DFT results

| Compound | Space group | Theory | Bare conduction-electron plasma energy Ep [eV] | Position of the lowest plasmon resonance [eV] | Solar absorptivity of the opaque material [%] | Visible transmittance T_vis at a film thickness of 10 nm [%] | Hyperbolic spectral bandwidth Δ(ħω) [eV] | Average imaginary part of the interband relative permittivity (800–2500 nm) |
|---|---|---|---|---|---|---|---|---|
| Mo5 W1 | C2/m | DFT-r2SCAN | 8.10 | 11.08 | 34 | 14 | 0.00 | 19 |